Task: estimate the r2SCAN+rVV10 result for NaCaI3 (space group R3c).
Answer: heat of formation -1.67 eV/atom

Q: What does r²SCAN give for Li3Pt3BeB (space group P-6, No. 174)?
A: The heat of formation is -0.61 eV/atom.